First-principles data

bare TiN(100), reaction HexSH → C6H13S* + H* (by S-H scission, with the H going to the surface's N; HexSH = hexanethiol), 1.16 nm² cell, gas at 10 Pa by transition-state theory on rev-vdW-DF2//r2SCAN+rVV10 (remark: this method missed its lab check on sticking probabilities; crowded by its periodic images) => log10 k_fwd (k_fwd in s⁻¹, adsorbed reactant) at 250 °C 11.1
fcc Ir(111) / one sheet of graphene / fcc Ir(111) junction, listed from the bottom up, matched at 13:16:13 surface cells, strained by up to 0.2%, each crystal's close-packed rows turned from the last one's by 14° then 14°, the two leads aligned, taking the sheet's zigzag rows by PBEsol + Landauer transport (remark: the same calculation in r2SCAN missed its lab check on sharp joins of pure metals; an idealized interface; a layer is distorted or partly rebuilt; a lower structure may exist) => ASR (area-specific resistance) 2.07 fΩ m², mean electron reflection probability 79.9 %, G/A (Landauer) 0.3850 ×10¹⁵ S/m²
gas-phase dissociation Al(vinyl)⁺ → Al + C2H3⁺ by ωB97M-V//ωB97X-D3(BJ) (remark: not checked against measurements) => dissociation energy D_0 4.14 eV
the gas-phase dissociation SnFI2 → SnI2 + F by r2SCAN-D4//ωB97X-D3(BJ) (remark: not checked against measurements) => bond dissociation energy at 0 K 3.33 eV
isolated slab with 2 metal-atom layers built from bulk antipolar Pbca ZrO2 in the (211) orientation, pristine surface, indexed using lattice parameters 10.1, 5.3 and 5.1 Å by r2SCAN+rVV10 (remark: not checked against measurements; it may have no barrier to the lower form; only metastable) => avg. bond length of surface O (CN = 2) 2.00 Å, Bader partial charge averaged over surface oxygen atoms bridging 2 cations -1.27 e, avg. bond length of surface O (CN = 3) 2.17 Å, Bader partial charge averaged over surface oxygen atoms bridging 3 cations -1.34 e, avg. bond length of surface O (CN = 4) 2.20 Å, Bader partial charge averaged over surface oxygen atoms bridging 4 cations -1.34 e
pristine C54-TiSi2(001), reaction HfCl4 → HfCl3* + Cl* at a full inhibitor layer of aniline (bound by aniline → C6H6N* + H*; 4.5 per nm²), in-plane cell area 1.57 nm² by rev-vdW-DF2//r2SCAN+rVV10 (remark: not checked against measurements; the inhibitors move aside, over an unknown barrier; the slab has a lower form) => reaction energy with the products still adsorbed, referenced to the separated reactants 1.52 eV
F on O's site in amorphous In-Zn oxide (In:Zn = 1:1), Fermi level at the conduction band minimum, against ½F2 and ½O2 by HSE06 (relaxed in HSE06) (remark: a learned potential made the glass; not checked against measurements; some sites trap no further electrons) => formation energy spread (1σ) over sites at charge +1 0.25 eV
monoclinic HfO2, Nb–vacancy defect pair (Nb_Hf–Va_O), at the O site with 3 Hf neighbors (average distance 2.08 Å), spin moment 1 μB in the -2 charge state and 2 μB in the -3 charge state, with the -2 charge state in a metastable structure by DFT (r2SCAN) (remark: the spin is unsure; the host also self-traps holes; such energies were too low in their lab check) => vertical emission energy for radiative hole capture at charge state -3 3.76 eV
4H-SiC (P63mc), Ge on Si's site, 4H polytype, hexagonal (h) Si site, neutral, 1e20 defects/cm³, 300 K, relaxation-time approximation by r2SCAN + T-matrix and Boltzmann transport (remark: this method missed its lab check) => upper cutoff frequency for 50% of the cumulative phonon thermal conductivity 3.1 THz, phonon mean free path (MFP) at which cumulative κ reaches 50% of the total 1200 nm
clean tungsten (110) surface, reaction PC4H11O3* → PC4H10O2* + HO* at a full inhibitor layer of butylphosphonic acid (bound by BuPO3H2 → PC4H10O3* + ½ H2; 5.4 per nm²), in-plane cell area 1.48 nm² by transition-state theory on r2SCAN+rVV10 (remark: this method missed its lab check on layers' densities and losses; an unconfirmed saddle; other bonds change too; the products may lie far above their lowest places; with estimated vibrations) => log kb (base 10, backward reaction, s⁻¹) at 250 °C 6.8
wurtzite Al0.67Sc0.33N with 2.08% In on the cation sublattice, stress-free, Al31Sc16InN48 SQS supercell, one configuration by r2SCAN+rVV10 => average Z*_Born(N) for directions perpendicular to c -2.76 e, mean Born effective charge of nitrogen parallel to the c axis -2.93 e
vacancy-compensated Sc-doped Pca2₁ ZrO2, Sc on 6.25% of cation sites and vacancies on 1.56% of O sites, uniform switching with polar-spacer interchange, (001) film, ε_biax = +2%, one quasirandom Zr30Sc2O63 cell by DFT-PBEsol (remark: not checked against measurements) => energy of the polarization-reversed state with respect to the starting state, for a fixed dopant arrangement 7.7 meV per formula unit, Ps along c (ΔP/2) 42.7 μC/cm2